Calculated properties

DFT (r2SCAN) run on ZnRu2Si (space group Cmcm, orthorhombic) finished: spectral reflectance R(λ) at 450 nm = 45 %, spectral reflectance R(λ) at 550 nm = 39 %, spectral reflectance R(λ) at 633 nm = 32 %, spectral reflectance R(λ) at 650 nm = 35 %
r2SCAN+rVV10 run on LiNaGeBr4 (space group Imma, orthorhombic) finished: hole effective mass along [001] = 0.61 m0, effective mass of holes in the a direction = 2.0 m0, hole mass along the b-axis = 3.8 m0
DFT (r2SCAN) run on Rb2AgRhF6 (space group Fm-3m) finished: volume = 16.3 A^3/atom
DFT (r2SCAN) run on WNi2Rh (space group I-4m2) finished: formation energy from the elements = -0.13 eV per atom
DFT (r2SCAN) run on Zn4Rh3Mn (space group P4/mmm, tetragonal) finished: bulk modulus B = 158 GPa
r2SCAN+rVV10 run on GaY8P3Te4 (space group R-3m, rhombohedral) finished: density of states at the Fermi level with spin-orbit coupling = 0.31 per eV per atom
DFT (r2SCAN) run on Ga6TiSc5 (space group C2/m, monoclinic) finished: 3d orbital population per Sc atom (occupied states) = 1.9, centre of gravity of the occupied Sc 3d states with respect to the Fermi energy = -1.80 eV, 3d orbital population per Ti atom (occupied states) = 2.9, centre of gravity of the occupied Ti 3d states with respect to the Fermi energy = -1.50 eV, 4s orbital population per Ga atom (occupied states) = 1.2, centre of gravity of the occupied Ga 4s states with respect to the Fermi energy = -6.62 eV
r2SCAN+rVV10 shifted to the HSE06 gap run on AgFr2AsI6 (space group Fm-3m, cubic) finished: long-wavelength limit of the optical refractive index n_∞ = 2.81, electronic dielectric constant = 7.91, refractive index at 589 nm = 4.04, photon energy hν at the 1 per micron onset of direct absorption = 1.76 eV, calculated optical absorption onset relative to E_g = 0.97 eV, photon energy hν at the 10 per micron onset of direct absorption = 1.96 eV